1. rhombohedral lanthanum aluminate in R-3c, H_{i}, charge -1, Ci symmetry: HSE06 at r2SCAN's lattice mean distance from H to 2 La neighbours (for the defect's H, 80-site cell, one k-point) 1.939 Å